Simulation summary

DFT-HSE06 predicts that HfZr12Zn3 (P4/mmm) has a density of states within about 0.4 eV of the Fermi level of 0.792 states/eV per atom. DFT-HSE06 predicts that the (0 1 0) face of rubidium hydrosulfide (P2₁/m) (d_slab = 5.0 Å) has an ionization potential of 5.4 eV. DFT-HSE06 gives the (1 0 0) face of BLiMgN₂ (I4̄m2) (d_slab = 7.6 Å) a theoretical band gap of 3.6 eV. DFT-PBEsol predicts that the (0 0 1) face of CuO₈P₂Zn₂ (P1̄) (d_slab = 12.3 Å) has a net moment of 0.1 μB per atom. r2SCAN+SOC gives the (0 0 1) face of BaIn₂Ir (Cmcm) (d_slab = 8.1 Å) (remark: doubtful: it includes the strain energy of another functional's geometry) a surface energy of 0.8 J/m². v2-sregTM gives the (1 0 0) face of Au₃BaGe (I4mm) (d_slab = 11.9 Å) a work function of 3.8 eV. PET-OMat-S (machine-learned potential) gives Al₆AuCuLa₆Si₄ (P6̄2m) an elastic constant C44 of 59.91 GPa, a highest zone-centre vibration of the computed cell of 281.5 cm⁻¹, an energy of mixing from La3CuAl3Si2 and La3AuAl3Si2 in the P-62m structure of -1.040 meV/atom, a Poisson's ratio (Hill average) of 0.280, a longitudinal speed of sound in a polycrystal of 4.639 km/s and a transverse speed of sound in a polycrystal of 2.563 km/s. DFT-r2SCAN gives Ag₂Cu₃Pt (Pmmm) a volume of 14 Å³ per atom.